[PBEsol] La3YIn4 in P4/mmm, #123: unit cell dimension a = 3.815 Å, c-axis lattice parameter = 15.63 Å, ρ = 7.041 g/cm3, average nearest-neighbour interatomic distance = 3.308 Å